Computed values

Formula  Space group  Case  Method  Result
Mg2Cd6S3Se5  Cm  -2% biaxial strain in the (001) plane  r2SCAN  maximum first-shell bond length around sulfur 2.569 Å; strain perpendicular to the (001) plane 2.289 %
W2S3Te  Imm2  +1.6% biaxial strain in the (010) plane  PBE+D3(BJ)  maximum first-shell bond length around sulfur 2.437 Å; strain perpendicular to the (010) plane -0.585 %
Pb2Sn4SSe5  Cm  -1% uniaxial strain along [001]  r2SCAN  maximum first-shell bond length around sulfur 3.188 Å; average strain perpendicular to the loading direction 0.220 %
MnSO4  Cmcm  +0.75% biaxial strain in the (100) plane  PBE  maximum first-shell bond length around sulfur 1.512 Å; strain perpendicular to the (100) plane -0.450 %
Ge2STe  Cm  at 2 GPa  r2SCAN  maximum first-shell bond length around sulfur 2.541 Å; volumetric strain -5.957 %
SnWS4  Imma  -  PBE  maximum first-shell bond length around sulfur 2.684 Å
K2Hg3Ge2S8  C2  +3% uniaxial strain along [100]  PBEsol  maximum first-shell bond length around sulfur 2.433 Å; average strain perpendicular to the loading direction -1.110 %
KMoS2  P-1  -2% uniaxial strain along [100]  PBEsol  maximum first-shell bond length around sulfur 2.608 Å; average strain perpendicular to the loading direction 0.471 %
V2SeS  Pmmn  +1.6% biaxial strain in the (010) plane  PBEsol  maximum first-shell bond length around sulfur 2.322 Å; strain perpendicular to the (010) plane -1.129 %
Cd7S3Se2Te2  Imm2  -  PBE  maximum first-shell bond length around sulfur 2.616 Å
Ga8Se5S3  Cm  -3.6% biaxial strain in the (100) plane  r2SCAN+D3(BJ)  maximum first-shell bond length around sulfur 2.312 Å; strain perpendicular to the (100) plane 2.122 %
Cd7SSe2Te4  Cm  -1.6% biaxial strain in the (001) plane  PBE  maximum first-shell bond length around sulfur 2.632 Å; strain perpendicular to the (001) plane 2.075 %
WMoS4  Pm  -1% biaxial strain in the (001) plane  PBE+D3(BJ)  maximum first-shell bond length around sulfur 2.400 Å; strain perpendicular to the (001) plane 0.525 %
Ta2WS6  Cm  +1% biaxial strain in the (001) plane  PBE+D3(BJ)  maximum first-shell bond length around sulfur 2.468 Å; strain perpendicular to the (001) plane -0.264 %
Mo2SSe3  Pmn21  -2.4% biaxial strain in the (001) plane  r2SCAN+D3(BJ)  maximum first-shell bond length around sulfur 2.390 Å; strain perpendicular to the (001) plane 1.125 %
Ge4SSe2Te  Pm  +1.5% uniaxial strain along [001]  rev-vdW-DF2  maximum first-shell bond length around sulfur 2.523 Å; average strain perpendicular to the loading direction -0.253 %
HfZrTi2S8  Pm  -1.2% biaxial strain in the (001) plane  PBEsol  maximum first-shell bond length around sulfur 2.826 Å; strain perpendicular to the (001) plane 1.185 %
Ge8SSe7  Cm  +0.8% biaxial strain in the (001) plane  rev-vdW-DF2  maximum first-shell bond length around sulfur 2.490 Å; strain perpendicular to the (001) plane -0.357 %
BeZnSTe  Cm  +0.8% biaxial strain in the (001) plane  r2SCAN  maximum first-shell bond length around sulfur 2.381 Å; strain perpendicular to the (001) plane -0.629 %
Sr3Nb2S7  C2/m  at 0.5 GPa  PBEsol  maximum first-shell bond length around sulfur 2.459 Å; volumetric strain -0.622 %
Mo4SSe7  Cm  at 2 GPa  PBE+D3(BJ)  maximum first-shell bond length around sulfur 2.402 Å; volumetric strain -3.438 %
MoCrO5S  Pm  -0.5% biaxial strain in the (001) plane  PBE+D3(BJ)  maximum first-shell bond length around sulfur 1.998 Å; strain perpendicular to the (001) plane 0.384 %
Hf3S4Se2  Cm  -0.5% biaxial strain in the (010) plane  PBE+D3(BJ)  maximum first-shell bond length around sulfur 2.547 Å; strain perpendicular to the (010) plane 0.128 %
W3MoS8  Imm2  +2.25% biaxial strain in the (010) plane  PBE+D3(BJ)  maximum first-shell bond length around sulfur 2.425 Å; strain perpendicular to the (010) plane -0.722 %